## MgSrAu2Zn2 in P-3m1, no. 164
PBEsol results
bulk elastic modulus: 66 GPa

## RbLiCaSe2 in I-4m2, no. 119
PBEsol results
bulk elastic modulus: 18 GPa